{"formula": "Ta5Nb2Ni6", "case": "(10-11)-cut slab, thickness ≈ 8 Å, indices referred to the ordered cell, Ti substituted for the outermost Nb", "xc": "r2SCAN", "magnetic moment [μB per atom]": 0.11}
{"formula": "MoMn2Ga", "sg": "P4/mmm, tetragonal", "case": "W(Mo), dopant: W, 12.5%", "xc": "PBEsol", "a-axis lattice constant [Å]": 2.975, "cell length c [Å]": 5.641, "mean dopant-site bond length (CN = 14) [Å]": 2.697, "relative variation of the volume per atom [%]": 0.136}
{"formula": "Bi4Te4SO", "sg": "P2/m, monoclinic", "xc": "rev-vdW-DF2", "mean bond length at the S site for 6-fold coordination [Å]": 2.950, "mean bond length at the O site for 6-fold coordination [Å]": 2.770}
{"formula": "Ba4Sr3Ca2(100) surface", "sg": "C2/m, monoclinic", "case": "film thickness 9.0 Å", "xc": "HISS+SOC", "average DOS within approximately ±0.2 eV of the Fermi level [states/eV per atom]": 1.641}
{"formula": "CaIr2GaSi", "case": "(100)-cut slab, approximately 8 Å thick, indexed in the unit cell of the ordered structure", "xc": "HSE06", "average DOS within approximately ±0.2 eV of the Fermi level [states/eV per atom]": 0.324}
{"formula": "RuSi4P4", "sg": "P1", "case": "Sn substituting for P (site 4 of 4), 1 in 24", "xc": "r2SCAN", "ΔE_sub [eV]": 3.11}
{"formula": "Sr2Sb2Te", "case": "(101)-cut slab, thickness ≈ 12 Å, indices referred to the ordered cell, Nb substituted for the outermost Sb", "xc": "PBEsol", "average DOS within approximately ±0.2 eV of the Fermi level [states/eV per atom]": 1.238}
{"formula": "In5PAs2Sb2(100) surface", "sg": "Imm2, orthorhombic", "case": "film thickness 6.6 Å", "xc": "HISS+SOC", "E_vac − E_VBM [eV]": 5.36}
{"formula": "Ge2PtSe2Te2", "case": "Ga(Ge) in a sheet, 1/10 substitution", "xc": "HSE06", "remark": "doubtful", "EA [eV]": 5.60}
{"formula": "zirconium dioxide (ZrO2)", "case": "(001)-cut slab, thickness ≈ 8 Å, Se substituted for the outermost O", "xc": "PBEsol", "average nearest-neighbour interatomic distance [Å]": 2.172, "thickness excluding van der Waals radii [Å]": 8.554, "separation between a replacement atom and the closest atom in the rest of the thin film [Å]": 2.554}
{"formula": "La2Pt3AgSn4", "sg": "P-4m2", "xc": "MS-PBEl", "average DOS within approximately ±0.4 eV of the Fermi level [states/eV per atom]": 0.440}
{"formula": "NaLiTiTeO6", "sg": "R3, rhombohedral", "xc": "LDA", "remark": "doubtful: it includes the strain energy of another functional's geometry", "ΔH_f [eV atom⁻¹]": -2.29}
{"formula": "CaPd6Cu6", "sg": "C2/m, monoclinic", "case": "neutral Va(Pd) (site 1 of 3), periodic cell with 26 atoms", "xc": "BEEF-vdW", "average DOS within approximately ±0.4 eV of the Fermi level [states/eV per atom]": 0.350}
{"formula": "Zr2Ge(001) surface", "sg": "P4/nmm, tetragonal", "case": "film thickness 7.7 Å", "xc": "BEEF-vdW", "WF [eV]": 3.33}
{"formula": "YAl3O6", "case": "(100) film, about 10 Å thick (on the ordered crystal's own axes), with In for the outermost Al", "xc": "LDA", "remark": "doubtful: the cells may differ in a second way, such as a distortion that only some of them made, so their differences needn't come from the stated change", "E_vac − E_VBM [eV]": 5.28}
{"formula": "Zr5Ru", "sg": "P4/mmm, tetragonal", "xc": "PBEsol", "volume per atom [Å³ per atom]": 20.4}
{"formula": "Ti6AuGa5", "sg": "Immm, orthorhombic", "case": "W(Ti) (next to 2 Au, 6 Ga and 4 Ti), 1/18 substitution", "xc": "BEEF-vdW", "average DOS within approximately ±0.4 eV of the Fermi level [states/eV per atom]": 0.795}
{"formula": "CaMgGe4O10", "sg": "Pmc21", "xc": "SevenNet-0 (machine-learned potential)", "volume per atom [Å³ per atom]": 10.9}
{"formula": "Hf2Zr2Al3", "sg": "Cmmm, orthorhombic", "case": "neutral Hf(Al) (site 1 of 2), relative to the pure elements, supercell of 28 atoms", "xc": "PET-MAD-S 1.6 (machine-learned potential)", "defect formation enthalpy ΔH_f [eV]": 1.82}
{"formula": "Al8PAs5Sb2", "sg": "Cm, monoclinic", "case": "neutral Va(As) (site 4 of 5), periodic cell with 32 atoms", "xc": "r2SCAN", "theoretical gap between the highest occupied and lowest unoccupied levels [eV]": 0.000}
{"formula": "Heusler VNi2Ga(110) surface", "case": "film thickness 8.1 Å", "xc": "mBEEF", "average DOS within approximately ±0.2 eV of the Fermi level [states/eV per atom]": 0.909}
{"formula": "RaCdSbF", "sg": "P4/nmm, tetragonal", "case": "Se(Sb), 1/8 substitution", "xc": "PBEsol", "remark": "doubtful", "ΔE_sub [eV]": -0.73}
{"formula": "Pb7S5Se2", "sg": "P-1", "case": "(100) surface, 8.2 Å film", "xc": "WC", "remark": "doubtful: it includes the strain energy of another functional's geometry", "surface energy [J/m²]": 0.53}
{"formula": "Pt2SnSb3", "sg": "Pm", "case": "Pb substituting for Sb (site 3 of 3), 4.17% Pb", "xc": "PBEsol", "average DOS within approximately ±0.4 eV of the Fermi level [states/eV per atom]": 0.285}